LaRh₂P₂ in P4/nmm, No. 129
functional: r2SCAN, with faces that PET-OMat relaxed and DFT didn't
E_f of a 5 nm particle (ML-relaxed slabs, no DFT relaxation): -1.111 eV atom⁻¹